Computed values

We ran HSE on BaMgO2 (space group P3121, trigonal) and found that its calculated band gap is 4.7 eV.
We ran r²SCAN on KMoO3 (space group Cmmm) and found that its formation energy per atom is -2.1 eV atom⁻¹.
When Ag2HgTiO4 (space group P2/c) is calculated with HSE, the magnetic moment per atom is 0.0 μB/atom.
When RbZnAlF6 (space group Pnma, orthorhombic) is calculated with r²SCAN, the ε_∞ (r2SCAN) is 2.09.
We ran r²SCAN on NaBa4Lu3H6O6 (space group Cmmm, orthorhombic) and found that its magnetic moment per atom is 0.0 μB/atom.
When Hf15Ti7RuWO48 (space group Cmm2, orthorhombic) is calculated with r²SCAN, the magnetic moment per atom is 0.0 μB/atom.
We ran HSE on CsSi3BP4 (space group P1, triclinic) and found that its calculated band gap is 2.1 eV.
When Ag4ScSn3Te8(01-117) surface (space group R-3m, rhombohedral) is calculated with BEEF-vdW, on RPBE's structures, the energy of adsorption E_ad of hydrogen at the BEEF-vdW level is -0.16 eV, the BEEF-vdW-computed energy of adsorption for CO is -0.57 eV and the ΔΔE_ads(H − CO) from DFT with BEEF-vdW is 0.41 eV.
When Rh6InAl4Sn (space group Immm, orthorhombic) is calculated with r²SCAN, the formation energy per atom is -0.9 eV atom⁻¹.
We ran r²SCAN on Ca3CdO4 (space group Cmmm, orthorhombic) and found that its shear modulus is 71 GPa and its E is 179 GPa.
We ran GGA-PBEsol on TaW2Ge (space group P4/nmm) and found that its compression modulus is 231 GPa.
We ran r²SCAN+rVV10 on SbAsO3 (space group P21/c, monoclinic) and found that its formation energy per atom is -1.3 eV atom⁻¹.